## V2Se3(010) surface [Cm], 10.3 Å thick film
DFT (PBEsol) results
average nearest-neighbor distance ⟨d_NN⟩: 2.403 angstrom
slab thickness d between the centres of the outermost atoms: 9.122 angstrom
minimum interatomic distance: 2.325 angstrom

## CoNi2(001) surface [Immm], 14.7 Å thick film
DFT (PBEsol) results
average nearest-neighbor distance ⟨d_NN⟩: 2.403 angstrom
slab thickness d between the centres of the outermost atoms: 13.28 angstrom
minimum interatomic distance: 2.364 angstrom

## TiVMo2N4(11-20) surface [P3m1], 7.0 Å thick film
r2SCAN meta-GGA results
average nearest-neighbor distance ⟨d_NN⟩: 2.000 angstrom
slab thickness d between the centres of the outermost atoms: 5.619 angstrom
minimum interatomic distance: 1.885 angstrom

## RbSb(010) surface [P21/c], 10.7 Å thick film
r2SCAN meta-GGA results
average nearest-neighbor distance ⟨d_NN⟩: 3.251 angstrom
slab thickness d between the centres of the outermost atoms: 9.652 angstrom
minimum interatomic distance: 2.746 angstrom

## Mg3Ir2RhIn3(10-10) surface [P-62m], 19.9 Å thick film
r2SCAN meta-GGA results
average nearest-neighbor distance ⟨d_NN⟩: 2.717 angstrom
slab thickness d between the centres of the outermost atoms: 18.22 angstrom
minimum interatomic distance: 2.629 angstrom

## IrRh2Pt [R-3m], (11-20) surface, 6.8 Å film
r2SCAN meta-GGA results
average nearest-neighbor distance ⟨d_NN⟩: 2.588 angstrom
slab thickness d between the centres of the outermost atoms: 5.270 angstrom
minimum interatomic distance: 2.537 angstrom

## Y3PS2(11-20) surface [P-3m1], 5.8 Å thick film
r2SCAN meta-GGA results
average nearest-neighbor distance ⟨d_NN⟩: 2.716 angstrom
slab thickness d between the centres of the outermost atoms: 4.205 angstrom
minimum interatomic distance: 2.647 angstrom

## Cu2Si(10-10) surface [P-62m], 4.0 Å thick film
r2SCAN meta-GGA results
average nearest-neighbor distance ⟨d_NN⟩: 2.418 angstrom
slab thickness d between the centres of the outermost atoms: 2.247 angstrom
minimum interatomic distance: 2.356 angstrom

## HfMoSb4 [Cm], (010) surface, 7.2 Å film
r2SCAN meta-GGA results
average nearest-neighbor distance ⟨d_NN⟩: 2.791 angstrom
slab thickness d between the centres of the outermost atoms: 5.942 angstrom
minimum interatomic distance: 2.663 angstrom

## ScCo [Pm-3m], (110) surface, 13.0 Å film
r2SCAN meta-GGA results
average nearest-neighbor distance ⟨d_NN⟩: 2.667 angstrom
slab thickness d between the centres of the outermost atoms: 11.04 angstrom
minimum interatomic distance: 2.632 angstrom

## ordered HfSe1.5Te0.5 [Pm], two-dimensional structure, 2-layer stack
HSE06+D3 results
average nearest-neighbor distance ⟨d_NN⟩: 2.693 angstrom
thickness d from the bottommost to the topmost atom: 9.925 angstrom
average layer spacing d_avg: 6.555 angstrom

## Nb4InB2P(11-20) surface [P-6m2], 8.2 Å thick film
r2SCAN meta-GGA results
average nearest-neighbor distance ⟨d_NN⟩: 2.331 angstrom
slab thickness d between the centres of the outermost atoms: 7.003 angstrom
minimum interatomic distance: 2.162 angstrom

## Fe7Si [I4/mmm], (100) surface, 3.9 Å film
DFT (PBEsol) results
average nearest-neighbor distance ⟨d_NN⟩: 2.366 angstrom
slab thickness d between the centres of the outermost atoms: 2.315 angstrom
minimum interatomic distance: 2.349 angstrom

## WCo2Ni(100) surface [I4/mmm], 5.4 Å thick film
r2SCAN meta-GGA results
average nearest-neighbor distance ⟨d_NN⟩: 2.436 angstrom
slab thickness d between the centres of the outermost atoms: 3.556 angstrom
minimum interatomic distance: 2.397 angstrom

## Co3Si(010) surface [Cmcm], 11.0 Å thick film
r2SCAN meta-GGA results
average nearest-neighbor distance ⟨d_NN⟩: 2.338 angstrom
slab thickness d between the centres of the outermost atoms: 9.499 angstrom
minimum interatomic distance: 2.308 angstrom

## Sc2RuNi(110) surface [Fm-3m], 8.9 Å thick film
r2SCAN meta-GGA results
average nearest-neighbor distance ⟨d_NN⟩: 2.658 angstrom
slab thickness d between the centres of the outermost atoms: 6.801 angstrom
minimum interatomic distance: 2.586 angstrom

## Ca3MnGa3Ge2(10-10) surface [P-62m], 18.1 Å thick film
r2SCAN meta-GGA results
average nearest-neighbor distance ⟨d_NN⟩: 2.797 angstrom
slab thickness d between the centres of the outermost atoms: 17.32 angstrom
minimum interatomic distance: 2.653 angstrom

## Al2V2O7(001) surface [C2/c], 14.5 Å thick film
r2SCAN meta-GGA results
average nearest-neighbor distance ⟨d_NN⟩: 1.779 angstrom
slab thickness d between the centres of the outermost atoms: 13.07 angstrom
minimum interatomic distance: 1.722 angstrom

## TiRu3RhAl3 [P4mm], (110) surface, 8.5 Å film
r2SCAN meta-GGA results
average nearest-neighbor distance ⟨d_NN⟩: 2.551 angstrom
slab thickness d between the centres of the outermost atoms: 6.498 angstrom
minimum interatomic distance: 2.509 angstrom

## Y4Zn3Sn(10-10) surface [R-3m], 5.8 Å thick film
r2SCAN meta-GGA results
average nearest-neighbor distance ⟨d_NN⟩: 2.970 angstrom
slab thickness d between the centres of the outermost atoms: 4.471 angstrom
minimum interatomic distance: 2.873 angstrom

## CsLiCu2Br4(100) surface [I222], 9.8 Å thick film
HSE06 hybrid DFT results
average nearest-neighbor distance ⟨d_NN⟩: 2.456 angstrom
slab thickness d between the centres of the outermost atoms: 10.27 angstrom
minimum interatomic distance: 2.228 angstrom

## ScMo2Al4 [I4/mmm], (101) surface, 16.5 Å film
r2SCAN meta-GGA results
average nearest-neighbor distance ⟨d_NN⟩: 2.627 angstrom
slab thickness d between the centres of the outermost atoms: 14.97 angstrom
minimum interatomic distance: 2.465 angstrom

## Mg3Hf2 [R-3m], (11-20) surface, 7.9 Å film
r2SCAN meta-GGA results
average nearest-neighbor distance ⟨d_NN⟩: 3.051 angstrom
slab thickness d between the centres of the outermost atoms: 6.351 angstrom
minimum interatomic distance: 2.926 angstrom

## Ag2In2Sn(100) surface [P4/mbm], 8.2 Å thick film
DFT (PBEsol) results
average nearest-neighbor distance ⟨d_NN⟩: 2.863 angstrom
slab thickness d between the centres of the outermost atoms: 6.564 angstrom
minimum interatomic distance: 2.775 angstrom